Computed values

Sr2Bi2O7 [Imma, No. 74], H_i center | DD-RSH-CAM | (0/+) thermodynamic transition level above the valence band edge 2.64 eV | (0/+) thermodynamic transition level below the conduction band edge 0.01 eV
Ta2Mo2O11 [R-3m, No. 166] | r2SCAN+rVV10 | ΔE_f -2.6 eV atom⁻¹
BaGa2Se4 [Cccm], Er on Ba's site | hybrid DFT (HSE06) (remark: 4f levels left out) | (0/+) thermodynamic transition level above the valence band edge 2.75 eV | (0/+) thermodynamic transition level below the conduction band edge 0.06 eV
Ag2CdSiTeSe3 [Cm, No. 8], Tm_Cd center, optimal growth conditions for forming the defect | r2SCAN+rVV10 with HSE06 band edges | formation energy (charge +1, Fermi level at VBM) 0.81 eV | formation energy (charge 0, Fermi level at VBM) 2.00 eV
GeAt4O12 [P-1, No. 2], Ni_At center, Wyckoff position 2i (0.01, 0.72, 0.33) | hybrid DFT (HSE06) | (0/+) thermodynamic transition level above the valence band edge 0.68 eV | (0/+) thermodynamic transition level below the conduction band edge 2.62 eV | (3-/0) thermodynamic transition level above the valence band edge 1.56 eV | (3-/0) thermodynamic transition level below the conduction band edge 1.74 eV | (4-/3-) thermodynamic transition level above the valence band edge 2.89 eV | (4-/3-) thermodynamic transition level below the conduction band edge 0.42 eV
AgBi2F12 [P-1, No. 2], (001) surface, top layer F, then F and BiF | r2SCAN+rVV10 | magnetization integrated within the sphere around each topmost Ag atom 0.60 μB
Sc2Fe3Si5 [P4/mnc, No. 128], (101) surface, top layer ScSi, then Si | DFT (r2SCAN) | magnetization integrated within the sphere around each topmost Fe atom 1.74 μB
LaOS [Cmce, No. 64], (110) surface, top layer La, then S, from the bulk band edges | hybrid DFT (HSE06) | EA 1.2 eV
Heusler Co2MnSb, (110) surface, top layer Co2MnSb, then Co2MnSb | DFT (r2SCAN) | half the trace of the surface stress tensor (tensile positive) 2.3 N/m
Cu2ZrTe3 [C2/m, No. 12], Cu and Zr on each other's sites, charge: 0 | r2SCAN+rVV10 | formation energy of a close antisite pair 2.01 eV
EuIrAl4Si2 [P4/mmm, No. 123], (102) surface, top layer Al, then Si | DFT (r2SCAN) | half the trace of the surface stress tensor (tensile positive) 1.2 N/m
Zn0.625Cu0.375WO4 [P2/c], random alloy | DFT (r2SCAN) | average Zn–O nearest-neighbor distance 2.12 Å | average Cu–O nearest-neighbor distance 2.09 Å
MgAg2Zn [Fm-3m, No. 225], (111) surface, top layer half a layer of Ag, then Zn and, on the other side, top layer half a layer of Ag, then Mg | DFT (r2SCAN) | averaged surface energy E_surf 1.11 J/m² | isotropic part of the mean tensile surface stress 1.1 N/m
rocksaline MgMoN2, Co_Mg center | r2SCAN with HSE06 band edges | zero-phonon line for hole capture in charge state -1 0.65 eV | reorganization energy for hole capture by the q = -1 defect 0.10 eV | PL peak position for radiative hole capture by the -1 charge state 0.55 eV | emission FWHM at 300 K for hole capture in charge state -1 0.17 eV
Sm2Ti2O5S2 [I4/mmm, No. 139], V_O center, on the 8g position, fractional coordinates 0, 0.5, 0.1 | DD-RSH-CAM (remark: further charges may be stable; 4f levels left out) | (+/2+) thermodynamic transition level above the valence band edge 1.69 eV | (+/2+) thermodynamic transition level below the conduction band edge 1.01 eV | (0/+) thermodynamic transition level above the valence band edge 2.21 eV | (0/+) thermodynamic transition level below the conduction band edge 0.49 eV
Ba3Sc2WO9 [P-3m1, No. 164], (10-11) surface, top layer BaO, then ScO2, from the bulk band edges | DFT (r2SCAN) | ionisation energy 5.4 eV